Relaxed structures from a DFT study of Sc on Si's site next to interstitial O in SiC (P63mc)

They can include metastable forms and reference structures, such as a clean host or a free molecule. Learned potentials proposed many of the starting structures, and made any amorphous part.

A periodic cell (C200OScSi199, charge -1), relaxed in HSE06:
401
Lattice="15.3642 0 0 -7.6821 13.3058 0 0 0 20.1129" pbc="T T T"
Si 6.143 -0.001 0.039
Si -1.537 2.662 -0.001
Si 10.756 2.662 -0.002
Si -3.073 5.322 -0.001
Si -0.001 5.322 0
Si 3.07 5.321 -0.001
Si 6.144 5.32 0.002
Si 1.534 7.982 -0.001
Si 4.607 7.982 0.001
Si 7.681 7.982 0
Si 3.069 10.645 0.002
Si 6.143 10.645 0
Si 9.217 10.644 0
C 3.047 0.007 1.855
C 9.237 0.009 1.863
C 12.295 0.003 1.879
C 15.357 0.002 1.878
C -1.536 2.663 1.884
C 1.533 2.662 1.883
C 4.593 2.671 1.862
C 7.699 2.674 1.863
C 10.759 2.664 1.883
C -3.071 5.323 1.884
C -0.001 5.322 1.884
C 3.068 5.324 1.882
C 6.144 5.32 1.887
C 9.223 5.325 1.879
C -1.538 7.981 1.883
C 1.535 7.98 1.882
C 4.606 7.982 1.886
C 7.679 7.981 1.883
C 10.752 7.977 1.878
C -3.08 10.62 1.855
C 0 10.626 1.862
C 3.07 10.645 1.887
C 6.142 10.644 1.883
C 9.214 10.642 1.884
C -1.541 13.304 1.952
Si -0.001 1.773 2.514
Si 3.073 1.769 2.51
Si 6.146 1.837 2.509
Si 9.22 1.775 2.511
Si 12.294 1.775 2.514
Si -1.536 4.436 2.514
Si 1.535 4.434 2.515
Si 4.602 4.436 2.519
Si 7.688 4.441 2.517
Si 10.757 4.437 2.514
Si -3.074 7.097 2.514
Si -0.002 7.097 2.515
Si 3.068 7.094 2.515
Si 6.143 7.094 2.516
Si 9.218 7.095 2.511
Si -4.615 9.748 2.516
Si -1.541 9.761 2.51
Si 1.533 9.752 2.519
Si 4.605 9.757 2.516
Si 7.678 9.756 2.513
Si -6.157 12.419 2.516
Si -3.141 12.38 2.501
Si 0.054 12.389 2.509
Si 3.08 12.422 2.517
Si 6.144 12.42 2.511
C 6.155 2.041 4.32
C -3.333 12.269 4.3
C 0.235 12.294 4.32
C -0.002 1.774 4.406
C 3.074 1.765 4.405
C 9.229 1.78 4.407
C 12.301 1.778 4.407
C -1.534 4.437 4.407
C 1.533 4.434 4.407
C 10.763 4.442 4.407
C 4.582 4.472 4.41
C 7.713 4.483 4.405
C -3.074 7.095 4.406
C -0.003 7.095 4.407
C 3.069 7.095 4.406
C 6.14 7.098 4.406
C 9.213 7.097 4.4
C -4.646 9.704 4.402
C 1.554 9.716 4.41
C 7.668 9.75 4.403
C -1.544 9.764 4.405
C 4.607 9.753 4.406
C -6.211 12.414 4.402
C 3.13 12.422 4.405
C 6.143 12.414 4.4
Sc -1.559 13.293 4.845
Si 12.316 0.002 5.026
Si -1.53 2.665 5.028
Si 1.541 2.655 5.026
Si 4.611 2.693 5.014
Si 7.699 2.714 5.017
Si 10.764 2.667 5.028
Si -3.067 5.326 5.028
Si 0 5.323 5.027
Si 3.063 5.334 5.029
Si 6.145 5.323 5.022
Si 9.232 5.344 5.026
Si -1.54 7.991 5.026
Si 1.541 7.97 5.029
Si 4.605 7.981 5.025
Si 7.676 7.98 5.023
Si 10.74 7.965 5.027
Si -3.13 10.617 5.019
Si 0.028 10.631 5.014
Si 3.073 10.645 5.022
Si 6.139 10.642 5.023
Si 9.203 10.636 5.018
Si -4.662 13.271 5.019
Si 1.591 13.295 5.017
Si 7.658 13.303 5.027
O 6.895 0.433 6.626
C 9.37 0.023 6.925
C 12.342 0.002 6.915
C 4.622 2.643 6.915
C -1.521 2.667 6.918
C 1.539 2.658 6.917
C 10.792 2.683 6.921
C 7.777 2.782 6.925
C -3.06 5.334 6.918
C 0.006 5.326 6.916
C 3.071 5.321 6.918
C 6.146 5.316 6.914
C 9.245 5.365 6.915
C -1.538 7.988 6.917
C 1.534 7.983 6.918
C 4.604 7.981 6.914
C 7.672 7.978 6.912
C 10.738 7.963 6.915
C -3.153 10.56 6.918
C 3.067 10.649 6.914
C 6.135 10.639 6.912
C 9.189 10.628 6.911
C -0.01 10.665 6.915
C -1.967 13.058 6.946
C -4.723 13.279 6.918
C 7.656 13.302 6.915
Si 1.488 0.879 7.547
Si 10.853 0.903 7.55
Si 13.842 0.892 7.549
Si 3.082 3.544 7.541
Si 6.166 3.539 7.547
Si 0.011 3.554 7.543
Si 9.281 3.625 7.55
Si 12.318 3.564 7.545
Si -1.526 6.217 7.543
Si 1.539 6.211 7.546
Si 4.61 6.206 7.539
Si 7.684 6.209 7.54
Si 10.766 6.22 7.549
Si -3.104 8.833 7.547
Si 0.001 8.881 7.541
Si 3.07 8.874 7.539
Si 6.139 8.867 7.539
Si 9.207 8.86 7.54
Si -4.648 11.51 7.544
Si 4.609 11.534 7.54
Si 7.667 11.528 7.54
Si 1.538 11.555 7.547
Si 4.455 0.868 7.561
Si 8.008 1.075 7.589
Si -1.63 11.409 7.561
C 1.521 0.889 9.442
C 7.703 0.899 9.415
C 10.774 0.897 9.445
C 13.83 0.892 9.443
C 6.147 3.544 9.442
C 0.004 3.552 9.437
C 3.071 3.551 9.437
C 9.236 3.561 9.445
C 12.303 3.555 9.439
C -1.531 6.211 9.437
C 1.538 6.211 9.439
C 4.61 6.209 9.435
C 7.684 6.207 9.437
C 10.76 6.21 9.443
C -3.08 8.857 9.442
C 0.001 8.868 9.437
C 3.072 8.872 9.435
C 6.143 8.87 9.434
C 9.215 8.867 9.436
C -4.618 11.527 9.442
C 1.533 11.535 9.442
C 4.608 11.535 9.437
C 7.677 11.531 9.436
C 4.569 0.901 9.455
C -1.545 11.491 9.455
Si -1.552 13.297 9.998
Si 9.235 -0.001 10.061
Si 12.3 0.002 10.064
Si 15.36 -0.001 10.062
Si -1.53 2.665 10.06
Si 1.536 2.662 10.057
Si 4.601 2.663 10.064
Si 7.689 2.676 10.061
Si 10.769 2.67 10.064
Si -3.067 5.327 10.06
Si 0.003 5.325 10.057
Si 3.073 5.323 10.055
Si 6.146 5.321 10.055
Si 9.224 5.329 10.064
Si -1.537 7.983 10.057
Si 1.537 7.984 10.055
Si 4.608 7.983 10.054
Si 7.679 7.982 10.055
Si 10.751 7.981 10.062
Si -3.084 10.631 10.067
Si -0.003 10.638 10.064
Si 3.071 10.646 10.055
Si 6.143 10.644 10.055
Si 9.213 10.642 10.058
Si -4.627 13.304 10.067
C 6.149 0.002 11.91
C 9.222 0.004 11.943
C 12.294 0 11.949
C -1.534 2.663 11.946
C 1.537 2.662 11.945
C 4.609 2.665 11.949
C 7.687 2.663 11.943
C 10.76 2.665 11.948
C -3.07 5.325 11.946
C 0.001 5.324 11.944
C 3.074 5.323 11.943
C 6.146 5.323 11.944
C 9.219 5.326 11.949
C -1.536 7.984 11.945
C 1.537 7.985 11.943
C 4.608 7.983 11.942
C 7.68 7.983 11.943
C 10.752 7.984 11.949
C 0.003 10.643 11.949
C 3.073 10.645 11.944
C 6.143 10.644 11.943
C 9.214 10.642 11.946
C 7.68 13.304 11.949
C -3.079 10.641 11.951
C -4.616 13.303 11.951
Si 0.001 1.773 12.573
Si 3.073 1.773 12.573
Si 6.146 1.771 12.562
Si 9.222 1.777 12.572
Si 12.295 1.775 12.574
Si -1.534 4.437 12.573
Si 1.537 4.436 12.571
Si 4.61 4.436 12.574
Si 7.682 4.437 12.573
Si 10.757 4.439 12.574
Si -3.073 7.099 12.573
Si 0.001 7.098 12.571
Si 3.072 7.097 12.571
Si 6.144 7.096 12.571
Si 9.216 7.098 12.575
Si -4.614 9.757 12.577
Si -1.537 9.759 12.573
Si 1.537 9.758 12.574
Si 4.608 9.757 12.571
Si 7.679 9.756 12.572
Si -6.149 12.416 12.577
Si -3.07 12.421 12.561
Si -0.003 12.421 12.562
Si 3.074 12.419 12.573
Si 6.146 12.416 12.575
C 0 1.773 14.463
C 3.072 1.774 14.463
C 6.146 1.773 14.457
C 9.22 1.775 14.463
C 12.293 1.774 14.464
C -1.536 4.436 14.464
C 1.537 4.436 14.462
C 4.609 4.436 14.465
C 7.681 4.435 14.464
C 10.755 4.437 14.464
C -3.074 7.097 14.463
C 0 7.097 14.462
C 3.073 7.097 14.462
C 6.144 7.096 14.463
C 9.216 7.097 14.465
C -4.612 9.758 14.467
C -1.537 9.758 14.463
C 1.537 9.758 14.465
C 4.608 9.757 14.463
C 7.68 9.757 14.464
C -6.147 12.417 14.467
C -3.07 12.421 14.457
C -0.001 12.421 14.457
C 3.072 12.419 14.464
C 6.145 12.417 14.465
Si 3.074 0 15.083
Si 6.146 0 15.082
Si 9.216 0.001 15.084
Si 12.291 -0.001 15.085
Si 15.363 -0.001 15.085
Si -1.536 2.662 15.085
Si 1.536 2.662 15.083
Si 4.61 2.66 15.083
Si 7.681 2.66 15.084
Si 10.756 2.662 15.083
Si -3.072 5.324 15.085
Si 0.001 5.323 15.084
Si 3.073 5.323 15.084
Si 6.145 5.323 15.086
Si 9.218 5.323 15.085
Si -1.537 7.984 15.083
Si 1.537 7.984 15.084
Si 4.608 7.983 15.085
Si 7.68 7.983 15.086
Si 10.753 7.984 15.085
Si -3.073 10.647 15.083
Si -0.001 10.647 15.083
Si 3.072 10.644 15.086
Si 6.144 10.644 15.086
Si 9.216 10.644 15.087
C 3.073 0 16.969
C 6.145 0 16.967
C 9.216 0.001 16.969
C 12.291 0 16.968
C 15.362 -0.001 16.968
C -1.537 2.662 16.969
C 1.535 2.662 16.965
C 4.609 2.66 16.969
C 7.681 2.66 16.969
C 10.756 2.662 16.966
C -3.073 5.323 16.969
C 0 5.323 16.969
C 3.072 5.323 16.968
C 6.145 5.323 16.969
C 9.217 5.323 16.968
C -1.537 7.982 16.965
C 1.536 7.983 16.968
C 4.608 7.983 16.97
C 7.68 7.983 16.971
C 10.753 7.983 16.968
C -3.073 10.646 16.969
C -0.002 10.646 16.969
C 3.072 10.645 16.969
C 6.144 10.644 16.971
C 9.216 10.643 16.97
Si 1.534 0.888 17.594
Si 4.612 0.885 17.604
Si 7.678 0.885 17.605
Si 10.755 0.889 17.595
Si 13.827 0.888 17.598
Si 0 3.549 17.599
Si 3.071 3.548 17.595
Si 6.145 3.548 17.599
Si 9.22 3.548 17.595
Si 12.291 3.549 17.598
Si -1.537 6.21 17.599
Si 1.536 6.209 17.599
Si 4.608 6.209 17.6
Si 7.681 6.209 17.6
Si 10.755 6.209 17.598
Si -3.073 8.868 17.594
Si -0.001 8.869 17.595
Si 3.072 8.871 17.6
Si 6.144 8.87 17.601
Si 9.217 8.87 17.6
Si -4.612 11.531 17.598
Si -1.538 11.535 17.604
Si 1.536 11.532 17.599
Si 4.608 11.532 17.6
Si 7.68 11.531 17.6
C 1.529 0.89 19.478
C 4.611 0.884 19.496
C 7.677 0.885 19.497
C 10.758 0.891 19.481
C 13.826 0.889 19.486
C -0.002 3.549 19.488
C 6.145 3.548 19.486
C 9.223 3.55 19.481
C 12.292 3.549 19.488
C 3.067 3.55 19.481
C -1.537 6.208 19.488
C 1.535 6.209 19.488
C 4.608 6.209 19.49
C 7.681 6.208 19.49
C 10.755 6.208 19.486
C -3.074 8.863 19.478
C -0.002 8.865 19.481
C 3.071 8.87 19.49
C 6.143 8.87 19.491
C 9.217 8.869 19.489
C -4.613 11.53 19.484
C -1.538 11.535 19.496
C 1.536 11.532 19.486
C 4.607 11.532 19.49
C 7.679 11.532 19.489
Si 3.063 0.003 20.102
Si 9.224 0.004 20.106
Si 12.291 0.002 20.11
Si 15.361 0.002 20.109
Si 1.534 2.661 20.111
Si 4.602 2.664 20.106
Si 7.688 2.664 20.106
Si 9.22 5.321 20.11
Si -1.538 7.982 20.111
Si 10.755 7.981 20.109
Si -3.076 10.635 20.102
Si -0.002 10.638 20.106

A periodic cell (C200OScSi199, charge +1, net moment 2 μB), relaxed in DD-r2SCAN (15.1% exact exchange):
401
Lattice="15.3472 0 0 -7.6736 13.2911 0 0 0 20.0951" pbc="T T T"
Si 6.14 0.003 0.033
Si 9.206 10.632 -0.002
C 3.051 0.004 1.871
C 9.235 0.009 1.862
C 12.286 0.004 1.876
C 15.343 0.002 1.877
C -1.532 2.66 1.881
C 1.533 2.66 1.881
C 4.582 2.681 1.855
C 7.702 2.685 1.853
C 10.75 2.662 1.88
C -3.066 5.317 1.881
C 0 5.316 1.882
C 3.064 5.321 1.877
C 6.139 5.321 1.88
C 9.219 5.325 1.873
C -4.602 7.971 1.877
C -1.534 7.972 1.881
C 1.535 7.97 1.878
C 4.603 7.975 1.882
C 7.673 7.975 1.88
C -3.073 10.617 1.87
C 0.003 10.611 1.862
C 3.07 10.632 1.883
C 6.138 10.632 1.881
C 9.206 10.631 1.883
C 6.143 0.012 2.006
Si 6.144 1.872 2.43
Si -0.002 1.771 2.509
Si 3.062 1.771 2.502
Si 9.221 1.776 2.498
Si 12.285 1.773 2.508
Si -1.533 4.431 2.51
Si 1.532 4.432 2.509
Si 4.595 4.45 2.501
Si 10.75 4.435 2.507
Si 7.687 4.457 2.496
Si -3.069 7.088 2.51
Si 0 7.087 2.51
Si 3.067 7.09 2.507
Si 6.138 7.094 2.508
Si 9.211 7.094 2.504
Si -4.613 9.735 2.513
Si -1.536 9.742 2.509
Si 1.541 9.734 2.513
Si 4.605 9.746 2.51
Si 7.67 9.746 2.509
Si -6.156 12.403 2.511
Si -3.143 12.363 2.516
Si 0.086 12.358 2.496
Si 3.09 12.405 2.507
Si 6.14 12.404 2.507
C 6.151 2.185 4.286
C 0.224 12.271 4.326
C -0.001 1.769 4.401
C 3.071 1.761 4.401
C 9.216 1.771 4.399
C 12.287 1.773 4.401
C -1.532 4.429 4.402
C 1.533 4.427 4.402
C 10.751 4.433 4.401
C 4.588 4.47 4.397
C 7.698 4.489 4.388
C -3.07 7.085 4.402
C 0 7.083 4.402
C 3.072 7.084 4.399
C 6.136 7.094 4.4
C 9.205 7.093 4.394
C -4.632 9.706 4.4
C -1.538 9.743 4.402
C 1.556 9.704 4.404
C 4.606 9.742 4.4
C 7.664 9.741 4.399
C -3.263 12.284 4.362
C -6.188 12.399 4.399
C 3.125 12.403 4.396
C 6.141 12.399 4.395
Sc 6.174 0.082 4.63
Si 12.305 -0.001 5.022
Si -1.529 2.661 5.025
Si 1.526 2.656 5.025
Si 4.545 2.717 5.041
Si 10.765 2.664 5.025
Si 7.756 2.75 5.04
Si -3.061 5.318 5.025
Si -0.002 5.314 5.024
Si 3.051 5.33 5.027
Si 6.14 5.334 5.022
Si 9.236 5.345 5.025
Si -1.535 7.97 5.023
Si 1.54 7.956 5.024
Si 4.602 7.975 5.022
Si 7.671 7.975 5.021
Si 10.735 7.959 5.024
Si -3.109 10.59 5.022
Si 0.026 10.597 5.013
Si 3.075 10.626 5.019
Si 6.135 10.629 5.02
Si 9.194 10.622 5.019
Si -4.66 13.262 5.025
Si 1.603 13.271 5.013
Si 7.653 13.287 5.023
O 6.792 0.479 6.523
C 9.324 0.012 6.908
C 12.313 -0.001 6.907
C 4.612 2.639 6.914
C -1.523 2.66 6.91
C 1.533 2.654 6.911
C 10.773 2.674 6.912
C 7.764 2.772 6.917
C -3.059 5.323 6.911
C 0.004 5.317 6.909
C 3.069 5.313 6.91
C 6.139 5.311 6.906
C 9.232 5.354 6.907
C -1.536 7.974 6.911
C 1.536 7.969 6.91
C 4.6 7.971 6.906
C 7.665 7.969 6.906
C 10.729 7.958 6.908
C -3.133 10.56 6.913
C -0.003 10.64 6.906
C 3.065 10.633 6.906
C 6.13 10.626 6.906
C 9.183 10.617 6.906
C -4.714 13.268 6.913
C 7.645 13.285 6.908
C -1.93 13.068 7.041
Si 1.474 0.88 7.546
Si 10.825 0.897 7.544
Si 13.818 0.888 7.544
Si 0.003 3.549 7.541
Si 3.061 3.549 7.547
Si 6.157 3.547 7.548
Si 12.302 3.556 7.541
Si -1.527 6.204 7.54
Si 1.534 6.201 7.543
Si 4.603 6.202 7.538
Si 7.677 6.206 7.538
Si 10.756 6.212 7.545
Si -3.096 8.818 7.544
Si 9.198 8.85 7.538
Si 0.005 8.852 7.539
Si 3.068 8.86 7.537
Si 6.133 8.857 7.536
Si -4.644 11.493 7.546
Si 1.542 11.528 7.545
Si 4.605 11.517 7.537
Si 7.657 11.513 7.538
Si 4.405 0.896 7.589
Si 7.969 1.059 7.55
Si 9.276 3.619 7.553
Si -1.598 11.35 7.577
C 1.518 0.885 9.435
C 7.678 0.891 9.378
C 10.754 0.892 9.432
C 13.811 0.888 9.433
C 0.001 3.546 9.429
C 3.066 3.545 9.431
C 6.137 3.54 9.43
C 12.286 3.548 9.43
C 9.222 3.554 9.436
C -1.532 6.202 9.429
C 1.535 6.202 9.43
C 4.604 6.2 9.426
C 7.674 6.199 9.428
C 10.746 6.202 9.433
C -3.076 8.848 9.434
C 0 8.857 9.428
C 3.068 8.86 9.426
C 6.136 8.858 9.426
C 9.204 8.856 9.429
C -4.614 11.513 9.436
C -1.546 11.485 9.449
C 1.53 11.519 9.43
C 4.601 11.52 9.428
C 7.667 11.517 9.429
C 4.565 0.892 9.454
Si 7.677 2.671 10.049
Si 4.603 7.974 10.049
Si -1.549 13.282 10.012
Si 1.546 13.286 10.047
Si -1.532 2.659 10.054
Si 1.529 2.657 10.055
Si 4.595 2.665 10.064
Si 10.756 2.664 10.058
Si -3.065 5.318 10.054
Si 0.001 5.316 10.053
Si 3.068 5.319 10.053
Si 6.138 5.319 10.051
Si 9.212 5.323 10.059
Si -1.536 7.97 10.053
Si 1.536 7.973 10.051
Si 7.67 7.973 10.05
Si 10.737 7.97 10.057
Si -3.088 10.615 10.066
Si 0.003 10.621 10.062
Si 3.07 10.631 10.05
Si 6.134 10.63 10.05
Si 9.197 10.626 10.054
Si -4.633 13.281 10.07
Si 4.609 13.29 10.057
Si 7.664 13.287 10.058
C 6.141 0.001 11.905
C 9.206 0.003 11.925
C 12.277 -0.001 11.936
C -1.534 2.658 11.935
C 1.534 2.657 11.935
C 4.602 2.66 11.939
C 7.676 2.656 11.926
C 10.746 2.66 11.936
C -3.068 5.317 11.935
C 0 5.316 11.934
C 3.069 5.316 11.934
C 6.138 5.315 11.932
C 9.208 5.318 11.937
C -1.535 7.974 11.935
C 1.534 7.975 11.933
C 4.602 7.973 11.932
C 7.671 7.973 11.933
C 10.74 7.974 11.938
C -3.076 10.628 11.941
C 0 10.631 11.938
C 3.067 10.633 11.932
C 6.136 10.631 11.933
C 9.203 10.63 11.937
C -4.613 13.287 11.943
C 7.67 13.288 11.938
Si -0.001 1.77 12.564
Si 3.066 1.771 12.566
Si 6.139 1.77 12.555
Si 9.211 1.773 12.56
Si 12.28 1.772 12.564
Si -1.534 4.431 12.564
Si 1.534 4.43 12.563
Si 4.603 4.432 12.565
Si 7.673 4.431 12.561
Si 10.745 4.432 12.564
Si -3.071 7.089 12.564
Si 0 7.088 12.563
Si 3.068 7.089 12.562
Si 6.137 7.088 12.562
Si 9.205 7.09 12.566
Si -4.61 9.744 12.569
Si -1.537 9.745 12.566
Si 1.535 9.745 12.565
Si 4.602 9.746 12.562
Si 7.669 9.744 12.564
Si -6.146 12.4 12.57
Si -3.07 12.404 12.557
Si -0.002 12.405 12.555
Si 3.069 12.404 12.561
Si 6.136 12.402 12.566
C 6.139 1.77 14.446
C 9.209 1.772 14.448
C 7.673 4.428 14.449
C 3.069 7.089 14.45
C -3.067 12.407 14.448
C -0.002 12.407 14.446
C 3.067 12.406 14.449
C -0.001 1.771 14.452
C 3.069 1.772 14.453
C 12.279 1.772 14.451
C -1.535 4.431 14.451
C 1.534 4.43 14.451
C 4.604 4.43 14.453
C 10.743 4.431 14.451
C -3.07 7.089 14.451
C 0 7.089 14.451
C 6.138 7.088 14.45
C 9.207 7.089 14.452
C -4.606 9.748 14.456
C -1.536 9.747 14.453
C 1.533 9.747 14.453
C 4.602 9.747 14.45
C 7.671 9.746 14.452
C -6.14 12.404 14.457
C 6.137 12.403 14.452
Si 3.07 0 15.073
Si 6.139 0 15.071
Si 9.206 0.001 15.07
Si 12.277 0 15.07
Si 15.345 -0.001 15.073
Si -1.534 2.659 15.071
Si 1.533 2.659 15.07
Si 4.604 2.657 15.071
Si 7.674 2.657 15.07
Si 10.745 2.659 15.068
Si -3.069 5.317 15.071
Si 0 5.317 15.071
Si 3.068 5.317 15.07
Si 6.138 5.317 15.07
Si 9.208 5.317 15.069
Si -4.605 7.975 15.073
Si -1.535 7.974 15.071
Si 1.534 7.974 15.071
Si 4.603 7.975 15.071
Si 7.672 7.975 15.072
Si -3.069 10.634 15.073
Si -0.002 10.634 15.072
Si 3.068 10.633 15.071
Si 6.137 10.632 15.073
Si 9.206 10.632 15.075
C 10.745 2.659 16.95
C -0.001 0 16.955
C 3.072 0.001 16.958
C 6.139 0.001 16.957
C 9.207 0.002 16.956
C 12.278 0 16.952
C -1.534 2.659 16.954
C 1.533 2.659 16.952
C 4.604 2.656 16.957
C 7.674 2.657 16.956
C -3.069 5.317 16.953
C 0 5.317 16.954
C 3.069 5.318 16.952
C 6.139 5.318 16.953
C 9.209 5.318 16.952
C -4.604 7.976 16.954
C -1.535 7.974 16.953
C 1.535 7.975 16.953
C 4.604 7.975 16.954
C 7.673 7.975 16.955
C -6.14 10.633 16.957
C -3.068 10.636 16.959
C -0.002 10.636 16.958
C 3.069 10.634 16.954
C 6.138 10.633 16.956
Si 1.533 0.887 17.579
Si 4.607 0.884 17.587
Si 7.671 0.885 17.586
Si 10.746 0.888 17.577
Si 13.812 0.887 17.58
Si -0.001 3.545 17.581
Si 3.066 3.546 17.575
Si 6.139 3.547 17.577
Si 9.213 3.547 17.574
Si 12.279 3.546 17.58
Si -1.534 6.203 17.581
Si 1.534 6.203 17.58
Si 4.604 6.204 17.58
Si 7.674 6.204 17.58
Si 10.745 6.204 17.579
Si -3.069 8.86 17.58
Si -0.001 8.859 17.578
Si 3.069 8.861 17.581
Si 6.138 8.861 17.583
Si 9.208 8.861 17.583
Si -4.606 11.518 17.583
Si -1.535 11.525 17.59
Si 1.536 11.519 17.581
Si 4.604 11.519 17.582
Si 7.672 11.519 17.583
C 1.533 0.889 19.468
C 4.609 0.885 19.49
C 7.671 0.886 19.488
C 10.749 0.891 19.464
C 13.814 0.888 19.469
C 0 3.546 19.471
C 3.063 3.549 19.463
C 6.14 3.547 19.467
C 9.218 3.55 19.461
C 12.281 3.546 19.47
C -1.534 6.203 19.471
C 1.533 6.203 19.469
C 4.603 6.204 19.471
C 7.675 6.203 19.471
C 10.747 6.204 19.468
C -3.068 8.859 19.468
C 0 8.857 19.465
C 3.069 8.861 19.472
C 6.138 8.861 19.472
C 9.209 8.861 19.473
C -4.605 11.519 19.473
C -1.535 11.528 19.493
C 1.536 11.52 19.47
C 4.604 11.52 19.472
C 7.673 11.519 19.473
Si -0.002 0.001 20.089
Si 3.061 0 20.087
Si 9.221 0.003 20.081
Si 12.282 0.002 20.088
Si -1.533 2.659 20.09
Si 1.532 2.66 20.089
Si 4.595 2.669 20.07
Si 7.686 2.67 20.068
Si 10.749 2.661 20.087
Si -3.067 5.318 20.09
Si 0 5.317 20.091
Si 3.066 5.32 20.086
Si 6.139 5.321 20.087
Si 9.214 5.322 20.084
Si -4.603 7.975 20.089
Si -1.534 7.973 20.091
Si 1.534 7.974 20.089
Si 4.603 7.976 20.091
Si 7.674 7.976 20.091
Si -3.073 10.627 20.088
Si 0.004 10.624 20.084
Si 3.07 10.633 20.092
Si 6.138 10.633 20.092
